half-Heusler RhUSb; r2SCAN+SOC; calculated band gap 0.0 eV